{"compound": "ScIn₂AlN₄", "space_group": "Cm", "method": "r2SCAN+SOC", "remark": "doubtful: it includes the strain energy of another functional's geometry", "heat of formation [eV atom⁻¹]": -0.9}
{"compound": "HfZrC₂", "space_group": "R3̄m", "method": "PW91", "remark": "doubtful: it includes the strain energy of another functional's geometry", "heat of formation [eV atom⁻¹]": -1.0}
{"compound": "Al₂In₂P₂AsSb", "space_group": "Pmm2", "method": "r2SCAN", "remark": "doubtful: it includes the strain energy of another functional's geometry", "heat of formation [eV atom⁻¹]": -0.4}
{"compound": "Rb₂LiFeF₆", "space_group": "P3̄m1", "method": "PBE", "heat of formation [eV atom⁻¹]": -2.6}